D022 vanadium trialuminide, -1.6% uniaxial strain parallel to [110] | PBEsol (remark: doubtful) | electronic DOS in a window of about ±0.2 eV centered on the Fermi energy: 0.200 states/eV per atom
zinc-blende gallium arsenide, 6 GPa | PBEsol | Hill shear modulus: 45.23 GPa | aggregate Young's modulus Y (VRH): 117.4 GPa | C11: 137.1 GPa | C12: 77.06 GPa | C44: 59.51 GPa [experiment: GaAs (F-43m) at ambient pressure: shear modulus 46.6 GPa, Young's modulus 117 GPa; GaAs (cubic, F-43m) at ambient pressure: C44 59.6 GPa (298 K); GaAs (zincblende, F-43m) at ambient pressure: C11 118.77 GPa (single crystal, 298 K, adiabatic); GaAs (β-ZnS type, F-43m) at ambient pressure: C12 53.72 GPa (single crystal, 298 K)]
tetragonal Sc3AlN4 (space group I4/mmm), under biaxial strain of +1% in the (001) plane | PBEsol | isotropic aggregate V_S: 6.128 km/s | θ_D from elastic constants: 913.7 K
wurtzite silicon carbide | PBEsol | C33: 546.0 GPa | C44: 150.2 GPa | Poisson's ratio (Voigt–Reuss–Hill average): 0.175 | H_V (empirical estimate): 27.89 GPa | isotropic aggregate V_P: 12.07 km/s | isotropic aggregate V_S: 7.573 km/s [experiment: SiC (phase not stated): Poisson's ratio 0.19 (ceramic, sintered), Knoop hardness 2600 kgf/mm² (298 K), longitudinal speed of sound 11.82 km/s (ceramic, 293 K, sintered), transverse speed of sound 7.52 km/s (ceramic, 293 K, sintered)]